Relaxed structures from a DFT study of these cases:
- MoCl5 adsorbed on a full inhibitor layer of CF3C2H4SH (bound by CF3C2H4SH → C3H4SF3* + ½ H2; 5.6 per nm²) on bare TiN(100)
- the reaction [C3H4F3S]* + MoCl5 → Cl* + [C3H4F3S]MoCl4 at a full inhibitor layer of CF3C2H4SH (bound by CF3C2H4SH → C3H4SF3* + ½ H2; 5.6 per nm²) on bare TiN(100)
- the reaction MoCl5 → MoCl4* + Cl* at a full inhibitor layer of CF3C2H4SH (bound by CF3C2H4SH → C3H4SF3* + ½ H2; 5.6 per nm²) on bare TiN(100)
- MoCl5 adsorbed on a full inhibitor layer of CF3C2H4SH (bound by CF3C2H4SH → C3H4SF3* + ½ H2; 5.6 per nm²), less one molecule per cell, on bare TiN(100)
- the reaction MoCl5 → MoCl4* + Cl* at a full inhibitor layer of CF3C2H4SH (bound by CF3C2H4SH → C3H4SF3* + ½ H2; 5.6 per nm²), less one molecule per cell, on bare TiN(100)
- the reaction [C3H4F3S]* + MoCl5 → Cl* + [C3H4F3S]MoCl4 at a full inhibitor layer of CF3C2H4SH (bound by CF3C2H4SH → C3H4SF3* + ½ H2; 5.6 per nm²), less one molecule per cell, on bare TiN(100)

They can include metastable forms and reference structures, such as a clean host or a free molecule. Learned potentials proposed many of the starting structures, and made any amorphous part.

A slab (C27Cl5F27H36MoN80S9Ti80, net moment 2 μB), relaxed in r2SCAN+rVV10 with the first 80 atoms held:
265
Lattice="13.3585 0 0 0 13.3585 0 0 0 30" pbc="T T F"
N 0 0 6
N 6.679 0 6
Ti 4.676 0.668 6
Ti 11.355 0.668 6
N 2.672 1.336 6
N 9.351 1.336 6
Ti 0.668 2.004 6
Ti 7.347 2.004 6
N 5.343 2.672 6
N 12.023 2.672 6
Ti 3.34 3.34 6
Ti 10.019 3.34 6
N 1.336 4.008 6
N 8.015 4.008 6
Ti 6.011 4.676 6
Ti 12.691 4.676 6
N 4.008 5.343 6
N 10.687 5.343 6
Ti 2.004 6.011 6
Ti 8.683 6.011 6
N 0 6.679 6
N 6.679 6.679 6
Ti 4.676 7.347 6
Ti 11.355 7.347 6
N 2.672 8.015 6
N 9.351 8.015 6
Ti 0.668 8.683 6
Ti 7.347 8.683 6
N 5.343 9.351 6
N 12.023 9.351 6
Ti 3.34 10.019 6
Ti 10.019 10.019 6
N 1.336 10.687 6
N 8.015 10.687 6
Ti 6.011 11.355 6
Ti 12.691 11.355 6
N 4.008 12.023 6
N 10.687 12.023 6
Ti 2.004 12.691 6
Ti 8.683 12.691 6
Ti 0 0 8.112
Ti 6.679 0 8.112
N 4.676 0.668 8.112
N 11.355 0.668 8.112
Ti 2.672 1.336 8.112
Ti 9.351 1.336 8.112
N 0.668 2.004 8.112
N 7.347 2.004 8.112
Ti 5.343 2.672 8.112
Ti 12.023 2.672 8.112
N 3.34 3.34 8.112
N 10.019 3.34 8.112
Ti 1.336 4.008 8.112
Ti 8.015 4.008 8.112
N 6.011 4.676 8.112
N 12.691 4.676 8.112
Ti 4.008 5.343 8.112
Ti 10.687 5.343 8.112
N 2.004 6.011 8.112
N 8.683 6.011 8.112
Ti 0 6.679 8.112
Ti 6.679 6.679 8.112
N 4.676 7.347 8.112
N 11.355 7.347 8.112
Ti 2.672 8.015 8.112
Ti 9.351 8.015 8.112
N 0.668 8.683 8.112
N 7.347 8.683 8.112
Ti 5.343 9.351 8.112
Ti 12.023 9.351 8.112
N 3.34 10.019 8.112
N 10.019 10.019 8.112
Ti 1.336 10.687 8.112
Ti 8.015 10.687 8.112
N 6.011 11.355 8.112
N 12.691 11.355 8.112
Ti 4.008 12.023 8.112
Ti 10.687 12.023 8.112
N 2.004 12.691 8.112
N 8.683 12.691 8.112
Ti 4.666 0.681 10.23
Ti 11.367 0.659 10.237
Ti 0.659 2.015 10.234
Ti 7.345 1.992 10.224
Ti 3.336 3.327 10.227
Ti 9.994 3.327 10.212
Ti 6.005 4.688 10.23
Ti 12.707 4.654 10.224
N 10.688 5.343 10.231
Ti 2.02 6.027 10.221
Ti 8.672 6.031 10.218
N 13.357 6.675 10.241
Ti 4.697 7.346 10.223
Ti 11.341 7.388 10.213
Ti 0.656 8.69 10.232
Ti 7.377 8.695 10.246
Ti 3.333 10.033 10.234
Ti 10.034 9.991 10.25
Ti 6.021 11.341 10.224
Ti 2.001 12.676 10.225
Ti 8.682 12.703 10.244
N 2.658 1.331 10.264
N 9.357 1.336 10.267
N 5.347 2.679 10.266
N 12.012 2.669 10.264
N 1.345 4.014 10.267
N 8 4.011 10.264
N 4.004 5.341 10.261
N 6.687 6.691 10.26
N 2.681 8.026 10.267
N 9.349 8.012 10.277
N 5.347 9.349 10.268
N 12.029 9.353 10.287
N 1.324 10.684 10.261
N 8.031 10.694 10.277
Ti 12.67 11.339 10.25
N 4.015 12.029 10.267
N 10.678 12.018 10.276
N 0.003 13.355 10.278
N 6.669 13.355 10.265
Ti 10.683 5.326 12.201
N 11.377 7.288 12.244
N 10.041 9.976 12.246
N 11.382 0.612 12.287
N 4.636 0.734 12.289
N 7.368 1.958 12.27
N 0.627 2.071 12.298
N 3.362 3.279 12.267
N 9.967 3.402 12.257
N 5.975 4.741 12.286
N 8.715 5.977 12.266
N 1.988 6.079 12.267
Ti 0.005 6.656 12.258
N 4.705 7.297 12.258
N 0.679 8.632 12.276
N 7.359 8.745 12.326
N 3.314 10.082 12.293
N 6.047 11.298 12.257
N 12.64 11.386 12.327
N 2.031 12.631 12.255
N 8.638 12.776 12.275
Ti 0.027 0.02 12.374
Ti 2.652 1.32 12.371
Ti 9.378 1.36 12.366
Ti 5.358 2.681 12.376
Ti 12.004 2.674 12.369
Ti 1.355 4.02 12.358
Ti 7.963 3.987 12.367
N 12.682 4.669 12.354
Ti 3.992 5.325 12.361
Ti 6.702 6.702 12.364
Ti 2.726 8.035 12.353
Ti 5.33 9.356 12.374
Ti 1.311 10.675 12.369
Ti 8.051 10.693 12.385
Ti 4.028 12.03 12.368
Ti 10.672 12.014 12.395
Ti 6.655 13.35 12.367
Ti 9.362 7.975 12.681
Ti 12.043 9.327 12.66
S 1.535 0.438 14.521
S 10.841 1.911 14.529
S 6.762 3.111 14.545
S 2.823 4.505 14.515
S 4.257 8.487 14.519
S 9.452 11.308 14.547
S 5.481 12.441 14.508
F 13.237 6.628 14.601
S 7.984 6.992 14.569
Cl 10.774 8.465 14.632
S 0.334 9.889 14.576
H 2.19 6.789 14.846
H 9.497 3.865 15.007
H 0.239 2.348 15.126
F 13.064 4.51 15.058
H 8.101 13.251 15.119
H 4.163 0.97 15.235
H 5.445 5.018 15.245
H 12.296 11.765 15.152
H 6.909 9.038 15.287
H 2.977 10.395 15.261
C 2.356 5.943 15.514
C 10.23 3.278 15.569
C 8.831 12.623 15.638
C 4.889 0.309 15.716
C 0.962 1.733 15.658
C 6.149 4.347 15.744
C 13.243 5.695 15.654
C 3.667 9.698 15.743
C 12.995 11.134 15.707
H 11.072 3.915 15.812
C 7.563 8.304 15.763
H 1.818 2.355 15.916
H 9.683 13.243 15.909
H 5.748 0.904 16.014
H 8.504 8.793 16.024
H 0.464 11.758 16.036
H 7.012 4.928 16.057
H 3.23 6.189 16.107
H 4.532 10.255 16.09
C 1.158 5.777 16.428
F 12.157 5.958 16.363
H 2.063 8.493 16.499
H 11.379 9.975 16.545
H 12.744 0.629 16.616
H 8.634 2.271 16.61
H 4.556 3.182 16.619
H 7.261 11.49 16.586
H 3.343 12.446 16.577
H 5.931 7.273 16.73
C 9.598 2.725 16.838
C 0.317 1.122 16.89
C 5.497 3.639 16.924
C 2.979 8.95 16.877
C 12.295 10.46 16.88
C 8.209 11.956 16.86
C 4.258 12.944 16.898
C 6.906 7.688 16.989
H 1.219 4.886 17.057
H 1.074 6.638 17.096
H 10.227 1.962 17.302
H 6.143 2.85 17.316
H 3.619 8.165 17.287
H 12.924 9.701 17.349
H 8.86 11.174 17.258
H 4.928 12.188 17.315
H 0.962 0.389 17.376
F 12.642 3.191 17.356
F 8.775 4.887 17.36
H 7.519 6.886 17.401
F 11.255 12.508 17.417
F 7.299 0.668 17.566
F 3.222 1.596 17.582
F 1.879 10.908 17.621
F 6.01 9.773 17.679
F 4.406 5.595 17.751
C 13.325 2.16 17.922
C 9.36 3.782 17.884
C 3.879 0.499 18.036
C 2.566 9.817 18.037
C 11.899 11.437 17.953
C 7.935 12.904 17.998
C 5.195 4.535 18.099
Cl 10.47 7.652 18.113
C 6.691 8.676 18.103
F 1.038 2.717 18.513
F 10.499 4.216 18.465
F 6.3 5.064 18.648
F 7.84 9.134 18.629
F 12.939 11.927 18.644
F 9.044 13.327 18.621
F 4.932 0.949 18.731
F 3.594 10.264 18.765
F 11.055 10.884 18.839
F 12.545 1.66 18.89
F 8.566 3.33 18.864
F 1.747 9.138 18.868
F 7.146 12.338 18.924
F 3.057 13.247 18.905
F 4.541 3.876 19.06
F 5.976 8.138 19.102
Cl 13.024 5.613 19.804
Mo 11.197 6.88 20.087
Cl 9.544 5.862 21.184
Cl 11.839 8.669 21.252

A slab (C27Cl5F27H36MoN80S9Ti80, net moment 2 μB), relaxed in r2SCAN+rVV10 with the first 80 atoms held:
265
Lattice="13.3585 0 0 0 13.3585 0 0 0 30" pbc="T T F"
N 0 0 6
N 6.679 0 6
Ti 4.676 0.668 6
Ti 11.355 0.668 6
N 2.672 1.336 6
N 9.351 1.336 6
Ti 0.668 2.004 6
Ti 7.347 2.004 6
N 5.343 2.672 6
N 12.023 2.672 6
Ti 3.34 3.34 6
Ti 10.019 3.34 6
N 1.336 4.008 6
N 8.015 4.008 6
Ti 6.011 4.676 6
Ti 12.691 4.676 6
N 4.008 5.343 6
N 10.687 5.343 6
Ti 2.004 6.011 6
Ti 8.683 6.011 6
N 0 6.679 6
N 6.679 6.679 6
Ti 4.676 7.347 6
Ti 11.355 7.347 6
N 2.672 8.015 6
N 9.351 8.015 6
Ti 0.668 8.683 6
Ti 7.347 8.683 6
N 5.343 9.351 6
N 12.023 9.351 6
Ti 3.34 10.019 6
Ti 10.019 10.019 6
N 1.336 10.687 6
N 8.015 10.687 6
Ti 6.011 11.355 6
Ti 12.691 11.355 6
N 4.008 12.023 6
N 10.687 12.023 6
Ti 2.004 12.691 6
Ti 8.683 12.691 6
Ti 0 0 8.112
Ti 6.679 0 8.112
N 4.676 0.668 8.112
N 11.355 0.668 8.112
Ti 2.672 1.336 8.112
Ti 9.351 1.336 8.112
N 0.668 2.004 8.112
N 7.347 2.004 8.112
Ti 5.343 2.672 8.112
Ti 12.023 2.672 8.112
N 3.34 3.34 8.112
N 10.019 3.34 8.112
Ti 1.336 4.008 8.112
Ti 8.015 4.008 8.112
N 6.011 4.676 8.112
N 12.691 4.676 8.112
Ti 4.008 5.343 8.112
Ti 10.687 5.343 8.112
N 2.004 6.011 8.112
N 8.683 6.011 8.112
Ti 0 6.679 8.112
Ti 6.679 6.679 8.112
N 4.676 7.347 8.112
N 11.355 7.347 8.112
Ti 2.672 8.015 8.112
Ti 9.351 8.015 8.112
N 0.668 8.683 8.112
N 7.347 8.683 8.112
Ti 5.343 9.351 8.112
Ti 12.023 9.351 8.112
N 3.34 10.019 8.112
N 10.019 10.019 8.112
Ti 1.336 10.687 8.112
Ti 8.015 10.687 8.112
N 6.011 11.355 8.112
N 12.691 11.355 8.112
Ti 4.008 12.023 8.112
Ti 10.687 12.023 8.112
N 2.004 12.691 8.112
N 8.683 12.691 8.112
Ti 4.666 0.68 10.23
Ti 11.367 0.659 10.236
Ti 0.659 2.015 10.234
Ti 7.345 1.992 10.224
Ti 3.336 3.327 10.227
Ti 9.994 3.327 10.211
Ti 6.005 4.688 10.229
Ti 12.707 4.654 10.224
N 10.688 5.343 10.23
Ti 2.019 6.027 10.22
Ti 8.672 6.031 10.217
N 13.357 6.675 10.241
Ti 4.696 7.346 10.222
Ti 11.341 7.388 10.213
Ti 0.656 8.689 10.232
Ti 7.377 8.694 10.245
Ti 3.333 10.033 10.233
Ti 10.034 9.99 10.249
Ti 6.021 11.34 10.223
Ti 12.67 11.339 10.25
Ti 2.001 12.676 10.224
Ti 8.682 12.703 10.243
N 2.659 1.331 10.264
N 9.357 1.336 10.267
N 5.347 2.679 10.266
N 12.012 2.669 10.263
N 1.345 4.014 10.267
N 8 4.01 10.263
N 4.004 5.341 10.26
N 6.687 6.691 10.259
N 2.681 8.026 10.266
N 9.349 8.012 10.276
N 5.347 9.349 10.267
N 12.029 9.353 10.286
N 1.324 10.684 10.26
N 8.031 10.694 10.277
N 4.015 12.029 10.267
N 10.679 12.017 10.276
N 0.003 13.355 10.278
N 6.669 13.355 10.265
Ti 10.683 5.326 12.2
N 11.377 7.288 12.243
N 10.041 9.976 12.245
N 11.383 0.611 12.286
N 4.637 0.733 12.29
N 7.368 1.958 12.27
N 0.627 2.071 12.298
N 3.362 3.279 12.267
N 9.967 3.402 12.257
N 5.975 4.741 12.286
N 8.716 5.977 12.266
N 1.988 6.079 12.267
Ti 0.005 6.656 12.258
N 4.705 7.297 12.258
N 0.679 8.632 12.276
N 7.359 8.745 12.326
N 3.314 10.082 12.293
N 6.047 11.298 12.257
N 12.64 11.386 12.327
N 2.031 12.631 12.255
N 8.638 12.775 12.274
Ti 0.028 0.02 12.375
Ti 2.652 1.32 12.372
Ti 9.378 1.361 12.365
Ti 5.358 2.681 12.376
Ti 12.004 2.674 12.368
Ti 1.355 4.02 12.358
Ti 7.963 3.987 12.367
N 12.682 4.669 12.353
Ti 3.991 5.326 12.361
Ti 6.703 6.702 12.363
Ti 2.726 8.035 12.352
Ti 5.329 9.356 12.374
Ti 1.311 10.675 12.368
Ti 8.051 10.693 12.385
Ti 4.028 12.03 12.368
Ti 10.672 12.014 12.394
Ti 6.655 13.35 12.368
Ti 9.363 7.974 12.681
Ti 12.043 9.326 12.66
S 1.534 0.438 14.521
S 10.843 1.911 14.527
S 6.762 3.113 14.545
S 2.823 4.506 14.515
S 4.253 8.487 14.518
S 9.454 11.311 14.546
S 5.482 12.439 14.511
F 13.235 6.627 14.6
S 7.985 6.992 14.568
Cl 10.774 8.465 14.631
S 0.334 9.889 14.576
H 2.188 6.79 14.846
H 9.5 3.866 15.001
H 0.238 2.347 15.127
F 13.065 4.509 15.057
H 8.108 13.258 15.116
H 4.167 0.971 15.233
H 5.443 5.02 15.243
H 12.294 11.764 15.152
H 6.909 9.04 15.277
H 2.966 10.392 15.255
C 2.354 5.944 15.514
C 10.231 3.279 15.565
C 8.837 12.63 15.636
C 4.89 0.31 15.717
C 0.962 1.734 15.658
C 6.149 4.351 15.742
C 13.241 5.695 15.653
C 3.66 9.699 15.737
C 12.995 11.134 15.706
H 11.073 3.915 15.809
C 7.565 8.309 15.756
H 1.818 2.355 15.915
H 9.692 13.248 15.903
H 5.75 0.904 16.015
H 8.505 8.802 16.012
H 0.464 11.76 16.034
H 7.011 4.935 16.051
H 3.227 6.19 16.108
H 4.524 10.261 16.082
C 1.156 5.778 16.428
F 12.154 5.956 16.361
H 2.06 8.494 16.502
H 11.382 9.973 16.547
H 12.746 0.629 16.618
H 8.634 2.274 16.604
H 4.56 3.185 16.623
H 7.269 11.501 16.586
H 3.339 12.453 16.578
H 5.937 7.281 16.734
C 9.598 2.727 16.833
C 0.319 1.123 16.892
C 5.501 3.645 16.924
C 2.977 8.953 16.876
C 12.297 10.46 16.881
C 8.217 11.966 16.859
C 4.256 12.948 16.9
C 6.911 7.703 16.988
H 1.216 4.888 17.058
H 1.071 6.64 17.095
H 10.226 1.965 17.298
H 6.149 2.857 17.316
H 3.619 8.169 17.284
H 12.929 9.704 17.349
H 8.867 11.185 17.258
H 4.923 12.191 17.317
H 0.965 0.391 17.378
F 12.639 3.191 17.357
F 8.767 4.886 17.355
H 7.528 6.908 17.409
F 11.257 12.509 17.416
F 7.304 0.678 17.565
F 3.224 1.603 17.581
F 6.014 9.796 17.645
F 1.88 10.912 17.62
F 4.404 5.597 17.751
C 13.326 2.162 17.922
C 9.358 3.784 17.878
C 3.88 0.505 18.036
C 2.568 9.822 18.036
C 11.9 11.438 17.953
C 7.942 12.915 17.997
C 5.199 4.541 18.098
Cl 10.471 7.655 18.113
C 6.691 8.705 18.089
F 1.038 2.721 18.512
F 10.499 4.224 18.454
F 6.303 5.076 18.644
F 7.839 9.168 18.614
F 12.941 11.929 18.644
F 9.052 13.34 18.618
F 4.934 0.954 18.729
F 3.6 10.269 18.759
F 11.056 10.886 18.839
F 12.548 1.661 18.892
F 8.57 3.329 18.86
F 1.752 9.144 18.87
F 7.156 12.348 18.923
F 3.057 13.256 18.906
F 4.55 3.881 19.063
F 5.971 8.181 19.091
Cl 13.018 5.628 19.833
Mo 11.157 6.852 20.09
Cl 9.483 5.83 21.155
Cl 11.745 8.637 21.289

A slab (C27Cl5F27H36MoN80S9Ti80, net moment 2 μB), relaxed in r2SCAN+rVV10 with the first 80 atoms held:
265
Lattice="13.3585 0 0 0 13.3585 0 0 0 30" pbc="T T F"
N 0 0 6
N 6.679 0 6
Ti 4.676 0.668 6
Ti 11.355 0.668 6
N 2.672 1.336 6
N 9.351 1.336 6
Ti 0.668 2.004 6
Ti 7.347 2.004 6
N 5.343 2.672 6
N 12.023 2.672 6
Ti 3.34 3.34 6
Ti 10.019 3.34 6
N 1.336 4.008 6
N 8.015 4.008 6
Ti 6.011 4.676 6
Ti 12.691 4.676 6
N 4.008 5.343 6
N 10.687 5.343 6
Ti 2.004 6.011 6
Ti 8.683 6.011 6
N 0 6.679 6
N 6.679 6.679 6
Ti 4.676 7.347 6
Ti 11.355 7.347 6
N 2.672 8.015 6
N 9.351 8.015 6
Ti 0.668 8.683 6
Ti 7.347 8.683 6
N 5.343 9.351 6
N 12.023 9.351 6
Ti 3.34 10.019 6
Ti 10.019 10.019 6
N 1.336 10.687 6
N 8.015 10.687 6
Ti 6.011 11.355 6
Ti 12.691 11.355 6
N 4.008 12.023 6
N 10.687 12.023 6
Ti 2.004 12.691 6
Ti 8.683 12.691 6
Ti 0 0 8.112
Ti 6.679 0 8.112
N 4.676 0.668 8.112
N 11.355 0.668 8.112
Ti 2.672 1.336 8.112
Ti 9.351 1.336 8.112
N 0.668 2.004 8.112
N 7.347 2.004 8.112
Ti 5.343 2.672 8.112
Ti 12.023 2.672 8.112
N 3.34 3.34 8.112
N 10.019 3.34 8.112
Ti 1.336 4.008 8.112
Ti 8.015 4.008 8.112
N 6.011 4.676 8.112
N 12.691 4.676 8.112
Ti 4.008 5.343 8.112
Ti 10.687 5.343 8.112
N 2.004 6.011 8.112
N 8.683 6.011 8.112
Ti 0 6.679 8.112
Ti 6.679 6.679 8.112
N 4.676 7.347 8.112
N 11.355 7.347 8.112
Ti 2.672 8.015 8.112
Ti 9.351 8.015 8.112
N 0.668 8.683 8.112
N 7.347 8.683 8.112
Ti 5.343 9.351 8.112
Ti 12.023 9.351 8.112
N 3.34 10.019 8.112
N 10.019 10.019 8.112
Ti 1.336 10.687 8.112
Ti 8.015 10.687 8.112
N 6.011 11.355 8.112
N 12.691 11.355 8.112
Ti 4.008 12.023 8.112
Ti 10.687 12.023 8.112
N 2.004 12.691 8.112
N 8.683 12.691 8.112
Ti 11.359 0.644 10.229
Ti 4.664 0.682 10.243
Ti 0.66 2.012 10.248
Ti 7.356 2 10.22
Ti 3.344 3.34 10.218
Ti 10.01 3.349 10.225
Ti 5.988 4.679 10.219
Ti 12.671 4.686 10.236
N 3.993 5.348 10.248
N 10.681 5.347 10.246
Ti 1.988 6.016 10.215
Ti 8.683 5.988 10.223
N 6.678 6.687 10.246
Ti 11.382 7.336 10.225
Ti 4.669 7.35 10.208
N 9.352 8.01 10.24
Ti 0.66 8.698 10.228
Ti 7.336 8.71 10.213
N 12.029 9.352 10.25
Ti 3.344 10.046 10.234
Ti 10.04 10.03 10.213
Ti 6.017 11.33 10.227
Ti 2.009 12.677 10.234
Ti 8.68 12.695 10.237
N 0.012 0.001 10.283
N 2.661 1.338 10.268
N 9.359 1.336 10.262
N 5.347 2.676 10.273
N 12.012 2.671 10.278
N 1.331 4.013 10.268
N 8 4.007 10.262
N 0.002 6.682 10.261
N 2.671 8.027 10.255
N 5.34 9.346 10.258
N 1.341 10.686 10.265
N 8.027 10.692 10.267
Ti 12.717 11.351 10.271
N 4.022 12.033 10.292
N 10.694 12.016 10.283
N 6.669 13.355 10.263
N 11.401 0.611 12.247
N 7.369 1.945 12.248
Ti 6.662 6.694 12.249
Ti 9.345 8 12.222
N 10.042 9.961 12.222
N 4.635 0.746 12.301
N 0.615 2.083 12.288
Ti 11.986 2.674 12.35
N 3.344 3.307 12.27
N 9.97 3.388 12.274
Ti 1.341 4.033 12.313
N 5.957 4.749 12.254
N 12.685 4.666 12.342
N 1.997 6.053 12.251
N 4.66 7.312 12.256
N 11.351 7.337 12.301
Ti 2.675 8.027 12.266
N 0.673 8.679 12.294
N 7.38 8.689 12.326
Ti 12.044 9.321 12.342
N 3.369 10.023 12.295
N 6.049 11.275 12.257
N 2.042 12.662 12.252
N 8.653 12.764 12.284
Ti 0.04 0.013 12.388
Ti 6.675 0.004 12.365
Ti 2.661 1.348 12.396
Ti 9.372 1.326 12.397
Ti 5.355 2.709 12.376
Ti 8.008 4.006 12.368
Ti 3.98 5.343 12.42
Ti 10.671 5.369 12.362
N 8.645 6.023 12.35
Ti 0.01 6.667 12.441
Ti 8.035 10.684 12.385
N 12.71 11.356 12.432
Ti 4.043 12.028 12.416
Ti 10.668 11.994 12.402
Ti 5.353 9.326 12.466
Ti 1.358 10.684 12.533
S 1.572 0.626 14.549
S 10.677 1.535 14.537
S 6.937 3.166 14.458
S 9.393 11.097 14.477
S 5.637 12.508 14.487
S 3.261 4.539 14.626
S 5.041 8.387 14.674
Cl 10.568 5.416 14.774
Cl 0.244 6.58 14.751
Cl 11.84 9.181 14.819
S 1.983 10.417 14.794
H 4.474 1.145 15.186
H 0.196 2.502 15.27
H 6.004 5.226 15.342
H 8.153 12.992 15.35
H 9.35 3.307 15.465
H 2.72 6.695 15.582
H 13.244 11.318 15.632
C 5.159 0.441 15.666
C 1.01 1.922 15.718
C 6.645 4.432 15.736
C 8.927 12.319 15.727
H 6.068 0.981 15.936
C 9.735 2.369 15.85
H 1.853 2.589 15.885
H 4.734 10.435 15.876
H 9.832 12.896 15.918
H 7.616 4.863 15.981
C 3.122 5.763 15.976
C 0.882 11.155 16.043
H 8.885 1.723 16.079
C 5.204 9.483 16.119
H 1.319 12.131 16.247
H 4.132 5.962 16.334
Mo 11.013 7.445 16.275
H 6.267 9.654 16.298
S 8.769 7.369 16.444
H 3.603 12.639 16.61
H 5.016 3.389 16.65
H 1.243 4.987 16.703
H 12.972 0.712 16.838
H 11.398 3.292 16.841
C 6.013 3.728 16.928
H 7.516 11.135 16.878
C 4.526 13.155 16.885
C 0.556 1.236 17.005
C 8.499 11.594 16.99
C 10.585 2.61 17.076
C 2.24 5.208 17.083
H 3.482 8.635 17.105
H 6.597 2.849 17.204
H 0.195 9.451 17.197
H 9.23 10.821 17.237
H 1.282 0.49 17.322
C 4.533 8.835 17.319
C 0.833 10.322 17.311
H 5.198 12.428 17.339
F 3.519 1.86 17.389
H 10.994 1.682 17.474
H 2.656 4.293 17.508
H 4.992 7.882 17.575
H 1.825 9.98 17.597
F 9.204 4.4 17.742
Cl 11.889 5.973 17.731
F 1.477 7.334 17.801
F 7.551 0.171 17.934
C 4.185 0.808 17.945
F 13.285 3.372 17.868
F 5.867 5.893 17.91
H 7.047 8.014 17.885
Cl 11.104 9.112 17.888
C 8.127 8.068 18.002
H 8.43 9.108 18.083
C 0.373 2.141 18.212
C 9.78 3.245 18.176
C 5.872 4.558 18.189
C 2.063 6.18 18.222
F 12.541 11.809 18.173
C 8.435 12.527 18.165
F 3.806 10.803 18.424
F 9.629 13.105 18.409
F 5.266 1.325 18.549
C 0.324 11.142 18.471
F 8.775 2.455 18.593
C 4.586 9.701 18.554
F 4.728 4.281 18.83
F 3.231 6.541 18.783
F 5.839 10.157 18.796
F 1.224 12.089 18.829
F 3.404 0.296 18.895
F 1.501 2.344 18.903
F 12.84 1.611 19.065
F 6.861 4.367 19.069
H 8.333 6.216 19.117
F 10.522 3.548 19.244
F 1.296 5.671 19.19
C 8.568 7.274 19.221
F 8.052 11.903 19.281
H 9.64 7.378 19.388
F 4.169 9.058 19.641
F 0.092 10.396 19.552
F 6.518 7.614 20.35
C 7.855 7.777 20.451
F 8.077 9.089 20.657
F 8.257 7.12 21.547
